Calculations on a film with its surfaces parallel to the (110) planes of Mg-Au compound MgAu (~9 Å thick) with PBE yield a work function φ of 4.07 eV.

Calculations on the (100) tetragonal indium gallium arsenide In2Ga3As5 surface (I-4m2, no. 119) (t_film = 8.2 Å) with PBEsol yield an EA of 4.00 eV.

With r²SCAN, we obtain for the (11-20) rhombohedral Co-Pt-Ni compound Co2PtNi2 surface (R3m, no. 160) (t_film = 3.9 Å) (remark: doubtful: it includes the strain energy of another functional's geometry) a γ_surf of 2.19 J/m^2.

With PBE, we obtain for a 2D form of hafnium zirconium selenide HfZrSe4 an ionization potential of 5.46 eV.

Measurements on SnS2 (P-3m1) find an ionisation energy of 6.44 eV (single crystal, 300 K, slight surface contamination, possible band bending, XPS). With HSE06, we obtain for a 2D form of 4H-SnS2 (2L) an ionization potential of 7.35 eV.

With PBEsol, we obtain for a 2D form of Zr4N4Cl3I an effective mass of electrons of 0.31 mₑ.

With PBE, we obtain for monoclinic silver niobium oxide Ag3NbO4 (C2/c, no. 15) (remark: doubtful: it includes the strain energy of another functional's geometry) a heat of formation of -1.19 eV per atom.

With r²SCAN, we obtain for a neutral Va_As center (site 2 of 5) in trigonal In2Al4NAs5 (P3m1, no. 156) (36-atom supercell, referenced to the pure elements) (remark: doubtful: it includes the strain energy of another functional's geometry) a defect formation enthalpy ΔHf of 4.30 eV.

With PBEsol, we obtain for the (110) surface of Co (Fm-3m) (7.4 Å film) a mean nearest-neighbour distance of 2.346 angstrom, a z_max − z_min of the slab's atomic positions of 5.882 angstrom and a min. internuclear distance of 2.335 angstrom.

Calculations on a 2D form of monoclinic hafnium tantalum telluride HfTaTe4 (P2/m, no. 10) (1L nanosheet) with PBEsol (remark: doubtful: it includes the strain energy of another functional's geometry) yield a heat of formation of -0.47 eV per atom.

Calculations on N substituting for C (next to 2 Si and 2 Sn) in Sn4Si4C5Ge3 (Pm) (1 in 10) with PET-MAD-S 1.6 (machine-learned potential) yield an energy of substitution of -0.48 eV.

Calculations on monoclinic Li2Nb2N3F3 (C2, no. 5) with PBEsol yield a mean clamped-ion dielectric constant of 7.647 and a polarization-averaged long-wavelength refractive index of 2.765.